Calculated properties

Within harmonic transition-state theory on RPBE//rev-vdW-DF2, the reaction SiH2SiH* → SiH2* + SiH* on Co/Si-terminated CoSi2(110) (remark: the barrier may be far too high, as the path may not begin at the reactant's lowest pose; no saddle, as the path falls straight to the products) is found to have a 200 °C forward rate constant, log10(k/s⁻¹) of 5.6, a 300 °C forward rate constant, log10(k/s⁻¹) of 7.0, a 400 °C forward rate constant, log10(k/s⁻¹) of 7.9 and a log10 of the backward rate constant in site⁻¹ s⁻¹ at 300 °C and unit coverages of 6.6.

the reaction Ru(CO)2* → Ru(CO)* + CO* on Ru/Si-terminated CsCl-type RuSi(110) precovered with 8.2 SiCl per nm² (0.97 nm² cell) was studied in harmonic transition-state theory on r2SCAN+rVV10//rev-vdW-DF2 (remark: the same calculation in rev-vdW-DF2 missed its lab check on clean surfaces' barriers; the surface itself rearranges; the layer rearranges into a higher form than its reference, and a lower one may exist; the layer has a lower arrangement that the search missed; the barrier may be too high, as the path starts above the reactants' lowest state; the search may have missed a lower arrangement of the layer; the layer is metastable; no saddle was found on the path), where its 200 °C forward rate constant, log10(k/s⁻¹) equals 6.8, its 300 °C forward rate constant, log10(k/s⁻¹) equals 7.9 and its 400 °C forward rate constant, log10(k/s⁻¹) equals 8.7.

Mo(CH2CHCHCH2)3* dissociation to Mo(CH2CHCHCH2)2(CH2CHCCH2)* + H* on O/Mo(110) with 11.4 O atoms/nm² (simulation cell of 1.75 nm² in the surface plane) was studied in harmonic transition-state theory on rev-vdW-DF2 (remark: this method missed its lab check on clean surfaces' barriers; the layer has a lower arrangement that the search missed; the barrier may be far too high, as the path may not begin at the reactant's lowest pose; the layer rearranges into a higher form than its reference, and a lower one may exist; may be too fast, as any rise to the separated fragments isn't counted), where its 200 °C forward rate constant, log10(k/s⁻¹) equals 0.3, its 300 °C forward rate constant, log10(k/s⁻¹) equals 2.6 and its 400 °C forward rate constant, log10(k/s⁻¹) equals 4.2.

the reaction Ru(C2H5)Cp(CO)2* → Ru(cyclo[CCHCHCHCH])(C2H5)(CO)2* + H* on Ru(0001) precovered with 7.5 NH per nm² (simulation cell of 1.59 nm² in the surface plane) was studied in harmonic transition-state theory on r2SCAN+rVV10//rev-vdW-DF2 (remark: the same calculation in rev-vdW-DF2 missed its lab check on clean surfaces' barriers; the layer has a lower arrangement that the search missed; may be too fast, as any rise to the separated fragments isn't counted), where its 200 °C forward rate constant, log10(k/s⁻¹) equals 8.9, its 300 °C forward rate constant, log10(k/s⁻¹) equals 9.5, its 400 °C forward rate constant, log10(k/s⁻¹) equals 9.9 and its log10(sr) at 300 °C, with sr the reactive sticking coefficient without blocking by the layer equals 0.0.

Within harmonic transition-state theory on RPBE//rev-vdW-DF2, the reaction TaCp2(NH)* → TaCp2* + NH* on N-terminated ε-TaN(10-11) is found to have a 200 °C forward rate constant, log10(k/s⁻¹) of 5.2, a 300 °C forward rate constant, log10(k/s⁻¹) of 6.6, a 400 °C forward rate constant, log10(k/s⁻¹) of 7.6 and a log10 of the backward rate constant in site⁻¹ s⁻¹ at 300 °C and unit coverages of 1.0.

the dissociation of adsorbed HCOOH into adsorbed CHOH and O on Rh(111) with 1.9 preadsorbed Cp ligands per nm² (simulation cell of 1.57 nm² in the surface plane) was studied in harmonic transition-state theory on r2SCAN+rVV10//rev-vdW-DF2 (remark: the same calculation in rev-vdW-DF2 missed its lab check on clean surfaces' barriers; an adsorbed state may be short-lived; the slab's lower magnetic state isn't used), where its 200 °C forward rate constant, log10(k/s⁻¹) equals 2.6, its 300 °C forward rate constant, log10(k/s⁻¹) equals 4.3 and its 400 °C forward rate constant, log10(k/s⁻¹) equals 5.4.

Within harmonic transition-state theory on optB88-vdW//rev-vdW-DF2, the reaction Al(N(CH3)2)3* → Al(N(CH3)2)2* + N(CH3)2* on Al-terminated RuAl(100) precovered with 1.9 chd per nm² (1.61 nm² cell, chd: 1,3-cyclohexadiene) (remark: the same calculation in rev-vdW-DF2 missed its lab check on clean surfaces' barriers; the layer rearranges into a higher form than its reference, and a lower one may exist; may be too fast, as any rise to the separated fragments isn't counted) is found to have a 200 °C forward rate constant, log10(k/s⁻¹) of 5.9, a 300 °C forward rate constant, log10(k/s⁻¹) of 7.1, a 400 °C forward rate constant, log10(k/s⁻¹) of 8.0 and a log10(sr) at 300 °C, with sr the reactive sticking coefficient without blocking by the layer of -1.0.

Within harmonic transition-state theory on optB88-vdW//rev-vdW-DF2, the reaction Al(CH3)* → Al* + CH3* on Al-terminated γ-TiAl(110) precovered with 15.3 Al per nm² (1.37 nm² cell) (remark: the same calculation in rev-vdW-DF2 missed its lab check on clean surfaces' barriers) is found to have a 200 °C forward rate constant, log10(k/s⁻¹) of 4.8, a 300 °C forward rate constant, log10(k/s⁻¹) of 6.1, a 400 °C forward rate constant, log10(k/s⁻¹) of 7.1 and a log10 of the backward rate constant in site⁻¹ s⁻¹ at 300 °C and unit coverages of 5.9.

Within harmonic transition-state theory on rev-vdW-DF2, CCHCHCHC* → CHCHCHC* + C* on N-precovered Ir(111) (3.9 N/nm²) (simulation cell of 1.03 nm² in the surface plane) (remark: this method missed its lab check on clean surfaces' barriers; the barrier may be too high, as the path starts above the reactants' lowest state; the saddle has no imaginary mode on a rigid slab; the layer rearranges into a higher form than its reference, and a lower one may exist) is found to have a 200 °C forward rate constant, log10(k/s⁻¹) of -6.8, a 300 °C forward rate constant, log10(k/s⁻¹) of -3.4, a 400 °C forward rate constant, log10(k/s⁻¹) of -1.0 and a log10 of the backward rate constant in site⁻¹ s⁻¹ at 300 °C and unit coverages of 7.6.

the surface reaction CHOH_ads → COH_ads + H_ads on tetragonal MoSi2(110) terminated by both Mo and Si atoms was studied in harmonic transition-state theory on optB88-vdW//rev-vdW-DF2 (remark: the same calculation in rev-vdW-DF2 missed its lab check on barriers), where its 200 °C forward rate constant, log10(k/s⁻¹) equals 10.9, its 300 °C forward rate constant, log10(k/s⁻¹) equals 11.4, its 400 °C forward rate constant, log10(k/s⁻¹) equals 11.7 and its log10 of the backward rate constant in site⁻¹ s⁻¹ at 300 °C and unit coverages equals 5.9.

H transfer from adsorbed CH3CH to the Si/Ti-terminated C54-TiSi2(131) surface (unit cell with a < b < c) to give CH3C* and H* was studied in harmonic transition-state theory on optB88-vdW//rev-vdW-DF2 (remark: the same calculation in rev-vdW-DF2 missed its lab check on barriers), where its 200 °C forward rate constant, log10(k/s⁻¹) equals 5.4, its 300 °C forward rate constant, log10(k/s⁻¹) equals 6.8, its 400 °C forward rate constant, log10(k/s⁻¹) equals 7.7 and its log10 of the backward rate constant in site⁻¹ s⁻¹ at 300 °C and unit coverages equals 8.3.

the reaction Ir(CH2CHCH2)(CO)3* + H* → Ir(CO)3* + CH3CHCH2* on Si-terminated IrSi(011) (axes b < a < c) was studied in harmonic transition-state theory on RPBE//rev-vdW-DF2 (remark: a lower path, on which other bonds change too, may exist; a much lower path may exist), where its log10 of the forward rate constant in s⁻¹ at 200 °C, per site at unit coverages equals 5.5, its log10 of the forward rate constant in s⁻¹ at 300 °C, per site at unit coverages equals 7.2, its log10 of the forward rate constant in s⁻¹ at 400 °C, per site at unit coverages equals 8.4 and its log10 of the backward rate constant in site⁻¹ s⁻¹ at 300 °C and unit coverages equals -1.0.

the reaction cyclo[C(CHC)CCHCHCH]* → cyclo[C(CH)CCHCHCH]* + C* on Al-terminated Ni2Al3(10-11) was studied in harmonic transition-state theory on optB88-vdW//rev-vdW-DF2 (remark: the same calculation in rev-vdW-DF2 missed its lab check on barriers), where its 200 °C forward rate constant, log10(k/s⁻¹) equals 2.0, its 300 °C forward rate constant, log10(k/s⁻¹) equals 3.9, its 400 °C forward rate constant, log10(k/s⁻¹) equals 5.3 and its log10 of the backward rate constant in site⁻¹ s⁻¹ at 300 °C and unit coverages equals 1.6.

the reaction SiHCl3* → SiHCl2* + Cl* on Co/Si-terminated CoSi(100) precovered with 1.9 (Cp) per nm² (1.56 nm² cell) was studied in harmonic transition-state theory on RPBE//rev-vdW-DF2 (remark: DFT didn't follow the whole path; the reactant is unbound in this method, so this means little), where its 200 °C forward rate constant, log10(k/s⁻¹) equals 6.8, its 300 °C forward rate constant, log10(k/s⁻¹) equals 7.7 and its 400 °C forward rate constant, log10(k/s⁻¹) equals 8.4.

Within harmonic transition-state theory on optB88-vdW//rev-vdW-DF2, the reaction AlH3(N(CH3)3)* → AlH3* + N(CH3)3* on Al-terminated Al3Ta(110) precovered with 15.1 F per nm² (simulation cell of 1.4 nm² in the surface plane) (remark: the same calculation in rev-vdW-DF2 missed its lab check on clean surfaces' barriers; the surface itself rearranges; the layer rearranges into a lower form than its reference; an adsorbed state may be short-lived; the layer has a lower arrangement that the search missed; counts from the reactant's rearranged layer; the top may be too high, as its layer is in a higher form than the reactant's; the search may have missed a lower arrangement of the layer; may include a further rebuilding of the surface; only an estimate, as no saddle converged; may be too fast, as any rise to the separated fragments isn't counted) is found to have a 200 °C forward rate constant, log10(k/s⁻¹) of 7.8, a 300 °C forward rate constant, log10(k/s⁻¹) of 8.9 and a 400 °C forward rate constant, log10(k/s⁻¹) of 9.8.

Within harmonic transition-state theory on rev-vdW-DF2, TiCl4* dissociation into TiCl3* and Cl* on Al-terminated Al3Ti(110) with 17.1 preadsorbed H atoms per nm² (simulation cell of 1.4 nm² in the surface plane) (remark: this method missed its lab check on clean surfaces' barriers; an adsorbed state may be short-lived; the search may have missed a lower arrangement of the layer; may be too fast, as any rise to the separated fragments isn't counted) is found to have a 200 °C forward rate constant, log10(k/s⁻¹) of 10.8, a 300 °C forward rate constant, log10(k/s⁻¹) of 11.0 and a 400 °C forward rate constant, log10(k/s⁻¹) of 11.1.

Within harmonic transition-state theory on optB88-vdW//rev-vdW-DF2, the reaction AlCpCl2* → AlCpCl* + Cl* on Al/Cu-terminated θ-CuAl2(101) (remark: the same calculation in rev-vdW-DF2 missed its lab check on barriers) is found to have a 200 °C forward rate constant, log10(k/s⁻¹) of 12.1, a 300 °C forward rate constant, log10(k/s⁻¹) of 12.3, a 400 °C forward rate constant, log10(k/s⁻¹) of 12.4, a log10 of the backward rate constant in site⁻¹ s⁻¹ at 300 °C and unit coverages of 12.4 and a base-10 logarithm of the reactive sticking coefficient at 300 °C of 0.0.

the reaction HfCp2Cl2* + SiI3* → HfCp2Cl* + SiClI3* on Si-terminated HfSi(210) (axes b < c < a) was studied in harmonic transition-state theory on rev-vdW-DF2 (remark: this method missed its lab check on barriers; an adsorbate has partly split; only an estimate, as no saddle converged), where its log10 of the forward rate constant in s⁻¹ at 200 °C, per site at unit coverages equals -3.7, its log10 of the forward rate constant in s⁻¹ at 300 °C, per site at unit coverages equals -0.8 and its log10 of the forward rate constant in s⁻¹ at 400 °C, per site at unit coverages equals 1.2.

Within harmonic transition-state theory on rev-vdW-DF2, the reaction Hf(MeCp)2N* → Hf(MeCp)2* + N* on Hf/N-terminated HfN(100) (remark: this method missed its lab check on barriers; an adsorbate's ring lies on the surface, and has nearly left its metal; the barrier may be far too high, as the path may not begin at the reactant's lowest pose) is found to have a 200 °C forward rate constant, log10(k/s⁻¹) of -17.2, a 300 °C forward rate constant, log10(k/s⁻¹) of -12.0 and a 400 °C forward rate constant, log10(k/s⁻¹) of -8.5.

Within harmonic transition-state theory on rev-vdW-DF2, the AlCl3I* → AlCl3* + I* step on a η2-CuAl(001) slab with Al/Cu termination, Miller indices referred to axes b < c < a (remark: this method missed its lab check on barriers) is found to have a 200 °C forward rate constant, log10(k/s⁻¹) of 11.4, a 300 °C forward rate constant, log10(k/s⁻¹) of 11.5, a 400 °C forward rate constant, log10(k/s⁻¹) of 11.6 and a log10 of the backward rate constant in site⁻¹ s⁻¹ at 300 °C and unit coverages of 8.1.

the reaction CNH* → NH* + C* on Al-terminated NiAl(100) was studied in harmonic transition-state theory on r2SCAN+rVV10//rev-vdW-DF2 (remark: the same calculation in rev-vdW-DF2 missed its lab check on barriers), where its 200 °C forward rate constant, log10(k/s⁻¹) equals 1.5, its 300 °C forward rate constant, log10(k/s⁻¹) equals 3.6, its 400 °C forward rate constant, log10(k/s⁻¹) equals 5.0 and its log10 of the backward rate constant in site⁻¹ s⁻¹ at 300 °C and unit coverages equals -4.1.

*PtF6 → *PtF5 + *F over Pt(111) was studied in harmonic transition-state theory on optB88-vdW//rev-vdW-DF2 (remark: the same calculation in rev-vdW-DF2 missed its lab check on barriers), where its 200 °C forward rate constant, log10(k/s⁻¹) equals 4.1, its 300 °C forward rate constant, log10(k/s⁻¹) equals 5.7, its 400 °C forward rate constant, log10(k/s⁻¹) equals 6.9, its log10 of the backward rate constant in site⁻¹ s⁻¹ at 300 °C and unit coverages equals 2.6 and its base-10 logarithm of the reactive sticking coefficient at 300 °C equals 0.0.

Within harmonic transition-state theory on optB88-vdW//rev-vdW-DF2, the AlH3Cl* → AlH3* + Cl* step on Al-terminated D0₂₃-ZrAl3(110) (remark: the same calculation in rev-vdW-DF2 missed its lab check on barriers) is found to have a 200 °C forward rate constant, log10(k/s⁻¹) of 11.4, a 300 °C forward rate constant, log10(k/s⁻¹) of 11.6, a 400 °C forward rate constant, log10(k/s⁻¹) of 11.8 and a log10 of the backward rate constant in site⁻¹ s⁻¹ at 300 °C and unit coverages of 8.3.

SiH2Cl2* dissociation into SiH2Cl* and Cl* on Si-terminated TaSi2(10-12) with 15.7 preadsorbed F atoms per nm² (simulation cell of 1.53 nm² in the surface plane) was studied in harmonic transition-state theory on optB88-vdW//rev-vdW-DF2 (remark: the same calculation in rev-vdW-DF2 missed its lab check on clean surfaces' barriers; the surface itself rearranges; the layer rearranges into a lower form than its reference; it may split as it lands; the layer has a lower arrangement that the search missed; counts from the reactant's rearranged layer; the top may be too high, as its layer is in a higher form than the reactant's; the search may have missed a lower arrangement of the layer; may include a further rebuilding of the surface), where its 200 °C forward rate constant, log10(k/s⁻¹) equals -21.0, its 300 °C forward rate constant, log10(k/s⁻¹) equals -15.3 and its 400 °C forward rate constant, log10(k/s⁻¹) equals -11.3.